DFT results

TiN: the TiN(001) surface with 2 O, 1 W and 3 H added, structure 7d3f46 by r2SCAN -> total energy change from the initial state -0.25 eV
BN: monolayer hexagonal BN with 1 C, 1 O and 1 H added, and 1 B and 2 N removed, structure 36d8c9 by PBEsol -> total energy change from the initial state -2.69 eV
Si: the Si(001) surface with 1 Cl, 2 F and 1 H added, structure c1ff77 by PBEsol -> total energy change from the initial state -1.79 eV
SiC: 4H-SiC with 1 C and 2 N added, structure d19147 by PBEsol -> total energy change from the initial state -1.84 eV
Al2O3: α-Al2O3 with 1 O and 4 H added, in charge state +2, structure fd9da9 by r2SCAN -> total energy change from the initial state -2.27 eV
Ge: germanium with 1 As added and 2 Ge removed, in charge state +1, structure 8ff87d by PBEsol -> total energy change from the initial state -0.39 eV
HfO2: monoclinic HfO2 with 1 C and 2 F added, structure 3d142d by PBEsol -> total energy change from the initial state -0.21 eV
SiO2: α-quartz with 2 H added, structure 051ce7 by r2SCAN -> total energy change from the initial state -3.06 eV
GaN: the GaN(10−10) surface with 4 Mg added and 3 Ga removed, structure ca9578 by PBEsol -> total energy change from the initial state 0.87 eV
GaSb: GaSb with 2 Si added, and 1 Ga and 2 Sb removed, in charge state −2, structure ac01a5 by r2SCAN -> total energy change from the initial state -1.08 eV
Cu: the Cu(111) surface with 1 Cu, 2 O and 1 S added, structure f76d63 by PBEsol -> total energy change from the initial state -0.74 eV
InAs: the InAs(110) surface with 1 O and 1 Si added, structure d26f99 by r2SCAN -> total energy change from the initial state -0.69 eV